compound; case; method; remark; thermodynamically stable charge state for all Fermi levels in the InP gap [e]
interstitial H near the HfO2/InP(001) interface, the InP being In-terminated; 4.5 Å into the InP from interface 2, the lower cation-terminated (001) face of InP against HfO2, bonded to 1 H at charge +1, bonded to 1 In at charge -1; TASK; "one site in one model; shallow levels aren't counted; the defect moves or rebonds away from this site; its depth differs with its charge"; 1
single O vacancy near where Al2O3 meets the In-terminated (001) face of InP; 4.6 Å into the amorphous Al2O3 from interface 1, the upper cation-terminated (001) face of InP against Al2O3, at a site bonded to 3 Al; DFT-HSE06; "one site in one model; shallow levels aren't counted; a charge may be bound only by the small cell; a lower structure may be missing"; 2